Computed values

tetragonal Ba₂Au₃SnSb₄ (space group P-4m2, tetragonal) by r2SCAN+rVV10 -> number of electrons in occupied 5p states per Ba atom 6.0, centre of gravity of the occupied Ba 5p states with respect to the Fermi energy -14.27 eV, number of electrons in occupied 5d states per Au atom 9.7, centre of gravity of the occupied Au 5d states with respect to the Fermi energy -4.91 eV, number of electrons in occupied 5s states per Sn atom 1.6, centre of gravity of the occupied Sn 5s states with respect to the Fermi energy -7.43 eV
CsSnPO4 (space group Pnma) by r²SCAN -> number of electrons in occupied 5p states per Cs atom 6.0, band center ε_5p − E_VBM of occupied Cs states -7.25 eV, number of electrons in occupied 5s states per Sn atom 1.6, band center ε_5s − E_VBM of occupied Sn states -3.73 eV, number of electrons in occupied 5p states per Sn atom 1.2, band center ε_5p − E_VBM of occupied Sn states -3.23 eV
orthorhombic Tm₃Pd₄Ge₄ (space group Immm, orthorhombic) by r²SCAN -> number of electrons in occupied 5d states per Tm atom 2.1, centre of gravity of the occupied Tm 5d states with respect to the Fermi energy -2.83 eV, number of electrons in occupied 4d states per Pd atom 9.2, centre of gravity of the occupied Pd 4d states with respect to the Fermi energy -3.65 eV, number of electrons in occupied 4s states per Ge atom 1.3, centre of gravity of the occupied Ge 4s states with respect to the Fermi energy -9.12 eV
monoclinic C₄H₆O₂N₂ (space group P2₁/c, monoclinic) by r2SCAN+rVV10 -> number of electrons in occupied 2p states per C atom 2.3, band center ε_2p − E_VBM of occupied C states -5.61 eV, number of electrons in occupied 1s states per H atom 0.6, band center ε_1s − E_VBM of occupied H states -5.62 eV, number of electrons in occupied 2p states per O atom 4.7, band center ε_2p − E_VBM of occupied O states -2.77 eV
monoclinic Sr₂CoReO₆ (space group P2₁/c, monoclinic) by r2SCAN+U -> number of electrons in occupied 3d states per Co atom 7.2, band center ε_3d − E_VBM of occupied Co states -4.14 eV, number of electrons in occupied 5d states per Re atom 4.1, band center ε_5d − E_VBM of occupied Re states -6.46 eV, number of electrons in occupied 2p states per O atom 5.1, band center ε_2p − E_VBM of occupied O states -4.73 eV
Ti3Pt4In (space group Pmma) by r²SCAN -> number of electrons in occupied 3d states per Ti atom 2.8, centre of gravity of the occupied Ti 3d states with respect to the Fermi energy -2.29 eV, number of electrons in occupied 5d states per Pt atom 8.9, centre of gravity of the occupied Pt 5d states with respect to the Fermi energy -4.12 eV, number of electrons in occupied 5s states per In atom 1.2, centre of gravity of the occupied In 5s states with respect to the Fermi energy -7.21 eV
Sc5Al2Bi (space group I4/mcm) by r²SCAN -> number of electrons in occupied 6p states per Bi atom 3.9, centre of gravity of the occupied Bi 6p states with respect to the Fermi energy -3.38 eV
tetragonal LiBiNiF₆ (space group P4₂nm, tetragonal) by r2SCAN+U -> number of electrons in occupied 2p states per F atom 5.7, band center ε_2p − E_VBM of occupied F states -3.14 eV
monoclinic PbHgCl₄ (space group C2/c, monoclinic) by r2SCAN+rVV10 -> number of electrons in occupied 6s states per Pb atom 2.0, band center ε_6s − E_VBM of occupied Pb states -5.73 eV, number of electrons in occupied 6p states per Pb atom 1.2, number of electrons in occupied 5d states per Hg atom 10, band center ε_5d − E_VBM of occupied Hg states -5.25 eV, number of electrons in occupied 3p states per Cl atom 5.5
monoclinic ZnAl₄O₇ (space group C2/c, monoclinic) by r²SCAN -> number of electrons in occupied 3d states per Zn atom 9.9, band center ε_3d − E_VBM of occupied Zn states -3.61 eV, number of electrons in occupied 3p states per Al atom 0.7, band center ε_3p − E_VBM of occupied Al states -3.42 eV, number of electrons in occupied 2p states per O atom 5.2, band center ε_2p − E_VBM of occupied O states -2.42 eV
cubic NiAlAs (space group F-43m, cubic) by r²SCAN -> number of electrons in occupied 3d states per Ni atom 8.9, centre of gravity of the occupied Ni 3d states with respect to the Fermi energy -3.10 eV, number of electrons in occupied 3p states per Al atom 1.9, number of electrons in occupied 4s states per As atom 1.5, centre of gravity of the occupied As 4s states with respect to the Fermi energy -12.44 eV, number of electrons in occupied 4p states per As atom 3.7
orthorhombic NbCrGa (space group Amm2, orthorhombic) by r²SCAN -> number of electrons in occupied 4p states per Ga atom 2.4, centre of gravity of the occupied Ga 4p states with respect to the Fermi energy -3.60 eV
BaAuF6 (space group P-1) by r²SCAN -> number of electrons in occupied 5p states per Ba atom 6.0, band center ε_5p − E_VBM of occupied Ba states -10.05 eV, number of electrons in occupied 5d states per Au atom 8.3, band center ε_5d − E_VBM of occupied Au states -4.79 eV, number of electrons in occupied 2p states per F atom 5.6, band center ε_2p − E_VBM of occupied F states -3.24 eV
rhombohedral Ba₆IrPdAu₂ (space group R3, rhombohedral) by r²SCAN -> number of electrons in occupied 5d states per Au atom 9.9, centre of gravity of the occupied Au 5d states with respect to the Fermi energy -4.69 eV
rhombohedral SrCoF₆ (space group R-3, rhombohedral) by r2SCAN+U -> number of electrons in occupied 3d states per Co atom 6.7, band center ε_3d − E_VBM of occupied Co states -3.43 eV, number of electrons in occupied 2p states per F atom 5.6, band center ε_2p − E_VBM of occupied F states -2.03 eV
orthorhombic BaPd₆In₆ (space group Immm, orthorhombic) by r²SCAN -> number of electrons in occupied 5p states per Ba atom 5.9, centre of gravity of the occupied Ba 5p states with respect to the Fermi energy -13.54 eV, number of electrons in occupied 4d states per Pd atom 9.3, centre of gravity of the occupied Pd 4d states with respect to the Fermi energy -3.02 eV, number of electrons in occupied 5s states per In atom 1.2, centre of gravity of the occupied In 5s states with respect to the Fermi energy -5.49 eV
LaMgMnSnO6 (space group Pc) by r2SCAN+U -> number of electrons in occupied 5d states per La atom 1.2, band center ε_5d − E_VBM of occupied La states -3.25 eV, number of electrons in occupied 4f states per La atom 0.2, band center ε_4f − E_VBM of occupied La states -2.27 eV, number of electrons in occupied 3d states per Mn atom 4.9, band center ε_3d − E_VBM of occupied Mn states -3.45 eV
monoclinic RhBiSb (space group P2₁/c, monoclinic) by r²SCAN -> number of electrons in occupied 5s states per Sb atom 1.7, centre of gravity of the occupied Sb 5s states with respect to the Fermi energy -9.50 eV, number of electrons in occupied 5p states per Sb atom 3.2, centre of gravity of the occupied Sb 5p states with respect to the Fermi energy -3.22 eV
trigonal Rb₄Hf₅O₁₂ (space group P-3m1, trigonal) by r²SCAN -> number of electrons in occupied 4p states per Rb atom 5.9, band center ε_4p − E_VBM of occupied Rb states -8.97 eV, number of electrons in occupied 5d states per Hf atom 1.8, band center ε_5d − E_VBM of occupied Hf states -2.98 eV, number of electrons in occupied 2p states per O atom 5.0, band center ε_2p − E_VBM of occupied O states -2.10 eV
rhombohedral K₂Ta₄O₁₁ (space group R-3c, rhombohedral) by r²SCAN -> number of electrons in occupied 3p states per K atom 6.0, band center ε_3p − E_VBM of occupied K states -10.88 eV, number of electrons in occupied 5d states per Ta atom 2.3, band center ε_5d − E_VBM of occupied Ta states -3.60 eV, number of electrons in occupied 2p states per O atom 4.9, band center ε_2p − E_VBM of occupied O states -2.22 eV
triclinic C₁₀H₂₁Cl₂N₃OPt (space group P-1, triclinic) by r2SCAN+rVV10 -> number of electrons in occupied 2p states per C atom 2.9, band center ε_2p − E_VBM of occupied C states -5.32 eV, number of electrons in occupied 2p states per O atom 4.7, band center ε_2p − E_VBM of occupied O states -3.19 eV, number of electrons in occupied 3p states per Cl atom 5.5, band center ε_3p − E_VBM of occupied Cl states -1.97 eV
Ca2MgSn2 (space group P4/mbm) by r²SCAN -> number of electrons in occupied 5s states per Sn atom 1.7, centre of gravity of the occupied Sn 5s states with respect to the Fermi energy -7.16 eV, number of electrons in occupied 5p states per Sn atom 3.9, centre of gravity of the occupied Sn 5p states with respect to the Fermi energy -1.91 eV
trigonal MgHgZnF₆ (space group P-31c, trigonal) by r²SCAN -> number of electrons in occupied 5d states per Hg atom 9.9, band center ε_5d − E_VBM of occupied Hg states -3.58 eV, number of electrons in occupied 3d states per Zn atom 10, band center ε_3d − E_VBM of occupied Zn states -2.90 eV, number of electrons in occupied 2p states per F atom 5.8, band center ε_2p − E_VBM of occupied F states -2.63 eV
monoclinic bismuth orthoniobate (space group C2, monoclinic) by r²SCAN -> number of electrons in occupied 6s states per Bi atom 1.7, band center ε_6s − E_VBM of occupied Bi states -7.86 eV, number of electrons in occupied 6p states per Bi atom 1.2, band center ε_6p − E_VBM of occupied Bi states -3.98 eV, number of electrons in occupied 4d states per Nb atom 2.6, band center ε_4d − E_VBM of occupied Nb states -3.84 eV
tetragonal PdAgAuSn₂ (space group P4/nmm, tetragonal) by r²SCAN -> number of electrons in occupied 4d states per Pd atom 9.3, centre of gravity of the occupied Pd 4d states with respect to the Fermi energy -3.35 eV, number of electrons in occupied 4d states per Ag atom 9.9, centre of gravity of the occupied Ag 4d states with respect to the Fermi energy -4.57 eV, number of electrons in occupied 5d states per Au atom 9.6, centre of gravity of the occupied Au 5d states with respect to the Fermi energy -5.20 eV
Cs2In7Bi (space group P-4m2) by r²SCAN -> number of electrons in occupied 5p states per Cs atom 5.9, centre of gravity of the occupied Cs 5p states with respect to the Fermi energy -9.50 eV, number of electrons in occupied 5s states per In atom 1.2, centre of gravity of the occupied In 5s states with respect to the Fermi energy -5.17 eV, number of electrons in occupied 5p states per In atom 2.0, centre of gravity of the occupied In 5p states with respect to the Fermi energy -2.53 eV
tetragonal ScIr₃Al₂ (space group P4/mmm, tetragonal) by r²SCAN -> number of electrons in occupied 3d states per Sc atom 1.9, centre of gravity of the occupied Sc 3d states with respect to the Fermi energy -3.21 eV, number of electrons in occupied 5d states per Ir atom 8.1, centre of gravity of the occupied Ir 5d states with respect to the Fermi energy -3.61 eV, number of electrons in occupied 3p states per Al atom 2.2, centre of gravity of the occupied Al 3p states with respect to the Fermi energy -5.13 eV
rhombohedral Mg₃MnCl₈ (space group R-3m, rhombohedral) by r2SCAN+U+rVV10 -> number of electrons in occupied 3d states per Mn atom 5.2, band center ε_3d − E_VBM of occupied Mn states -2.77 eV, number of electrons in occupied 3p states per Cl atom 5.7, band center ε_3p − E_VBM of occupied Cl states -2.53 eV
orthorhombic MgFeGe₂ (space group Cmcm, orthorhombic) by r²SCAN -> number of electrons in occupied 3d states per Fe atom 7.1, centre of gravity of the occupied Fe 3d states with respect to the Fermi energy -1.95 eV, number of electrons in occupied 4s states per Ge atom 1.5, centre of gravity of the occupied Ge 4s states with respect to the Fermi energy -8.65 eV, number of electrons in occupied 4p states per Ge atom 3.1, centre of gravity of the occupied Ge 4p states with respect to the Fermi energy -3.74 eV
Ca2IrInN (space group P4/mmm) by r²SCAN -> number of electrons in occupied 5d states per Ir atom 7.7, centre of gravity of the occupied Ir 5d states with respect to the Fermi energy -3.22 eV, number of electrons in occupied 5s states per In atom 1.6, centre of gravity of the occupied In 5s states with respect to the Fermi energy -5.72 eV, number of electrons in occupied 5p states per In atom 2.7, centre of gravity of the occupied In 5p states with respect to the Fermi energy -1.93 eV
hexagonal InNbS₂ (space group P6₃/mmc, hexagonal) by r²SCAN -> number of electrons in occupied 5s states per In atom 1.5, centre of gravity of the occupied In 5s states with respect to the Fermi energy -4.27 eV, number of electrons in occupied 5p states per In atom 1.3, number of electrons in occupied 4d states per Nb atom 4.1, number of electrons in occupied 3p states per S atom 4.4, centre of gravity of the occupied S 3p states with respect to the Fermi energy -3.89 eV
orthorhombic CoRh₅Al₆ (space group Immm, orthorhombic) by r²SCAN -> number of electrons in occupied 3d states per Co atom 8.0, centre of gravity of the occupied Co 3d states with respect to the Fermi energy -2.21 eV, number of electrons in occupied 4d states per Rh atom 8.5, centre of gravity of the occupied Rh 4d states with respect to the Fermi energy -3.52 eV, number of electrons in occupied 3p states per Al atom 2.1, centre of gravity of the occupied Al 3p states with respect to the Fermi energy -4.69 eV